Simulation summary

* AgCu2Sb2 in P-3m1, at 2 GPa: DFT-PBE mean density of states in a window of roughly ±0.2 eV centred on E$_F$ 0.360 states/eV per atom
* MgTiO$_3$ (magnesium titanate) in I4/mcm, No. 140: SevenNet-0 (machine-learned potential) lowest zone-center optical phonon frequency (negative if imaginary) -260.4 1/cm